DFT results

[DFT (LDA)] (100)-oriented Pb4Se3Te surface (Imm2, orthorhombic), 15.5 Å film: calculated minimum vertical band gap = 0.345 eV
[PBEsol+DMFT] VSn2Pt2Se10 (P-3m1, trigonal), neutral vanadium self-interstitial, 45-atom cell: largest lasting magnetic moment of any d shell in the paramagnetic regime = 2.408 μB, largest unscreened (instantaneous) d-shell local moment = 2.726 μB
[N12] Ti4Ag3Au3 (Cmmm, orthorhombic): net spin moment = 0.0 Bohr magnetons per atom
[hybrid DFT (HSE06)] Sb2SeTe2 (Pnma), neutral Sb vacancy (2-fold site), 40-atom cell, from the pure elements (remark: doubtful: it includes the strain energy of another functional's geometry): ΔEf = 2.1 eV
[r2SCAN+rVV10+SOC] TiTaC2 (P4mm, tetragonal): DOS within ~0.4 eV of EF = 0.271 states/eV per atom
[DFT (PBEsol)] (0001)-oriented La2Pt6Zn surface (P-3m1, trigonal), 12.1 Å film: surface formation energy = 1.0 J m⁻²
[DFT (r2SCAN)] HfTi4C5 (C2/m, monoclinic), neutral titanium-site vacancy (site 1 of 2), 30-atom cell: DOS within ~0.4 eV of EF = 0.260 states/eV per atom
[DFT (PBEsol)] Sc4RhNi2Zn (R-3m, rhombohedral), rhodium-site silver, 1 in 4: substitutional energy = 1.7 eV
[DFT (PBEsol)] (100)-oriented LaPtAlSi2 surface (I4mm, tetragonal), 13.0 Å film: workfunction = 4.0 eV
[DFT (r2SCAN)] Mn2Pd3Ag6 (C2/m): mean atomic volume = 16 A^3/atom
[BEEF-vdW] (101)-oriented Ti5Co3Al2 surface (P4/mmm, tetragonal), 11.3 Å film: DOS within ~0.2 eV of EF = 1.021 states/eV per atom, spin polarisation near the Fermi level = 15.54 %, maximum local spin moment = 1.062 μB
[hybrid DFT (HSE06)] SrTaNiAs2 (F222): mean atomic volume = 21 A^3/atom
[DFT (r2SCAN)] Ba6RhPd2Au (R3), neutral Pd interstitial, 30-atom cell: DOS within ~0.4 eV of EF = 0.542 states/eV per atom
[vdW-DF3-opt1] LaY3Ag2 (P4/mmm, tetragonal) (remark: doubtful: it includes the strain energy of another functional's geometry): formation energy = -0.2 eV atom⁻¹
[optB88-vdW] MgY2Ag, (110) film, about 10 Å thick: DOS within ~0.2 eV of EF = 1.073 states/eV per atom
[hybrid DFT (HSE06)] TaSn2 (I4/mcm) (remark: doubtful: it includes the strain energy of another functional's geometry): formation energy = 0.0 eV atom⁻¹
[DFT (PBEsol)] HgWO4 (C2/c), N substituting for O (4-fold site), 1 in 16: net spin magnetisation per cell = 1 μB, maximum local spin moment = 0.596 μB
[B3PW91] LuSc3H4O4Se4 (Cm): calculated bandgap = 2.9 eV
[DFT (r2SCAN)] Ca2Pd2Cu (Fdd2), (100) surface, 9.6 Å film: workfunction = 3.3 eV
[DFT (PBEsol)] Y4C2Te (P21/m), neutral C vacancy, 28-atom cell, from the pure elements: ΔEf = 0.9 eV
[hybrid DFT (HSE06)] MgSiO3 perovskite, magnesium-site arsenic, 1 in 8: a = 4.956 Å, cell parameter along the b axis = 6.885 Å, lattice parameter c = 4.854 Å, doped-site bond distance d_avg, averaged over the 8 nearest neighbours = 2.385 Å, ΔV/V (per-atom volumes) = 2.444 %
[DFT (LDA)] Sn2GeS2Se4, sheet: electron affinity χ = 5.7 eV
[DFT (r2SCAN)] (10-11)-oriented NbCu2 surface (P6/mmm, hexagonal), 10.5 Å film: workfunction = 4.4 eV
[DFT (PBEsol)] TiGaAl (I41/amd), Mn substituting for Ti, 1 in 8: substitutional energy = 1.3 eV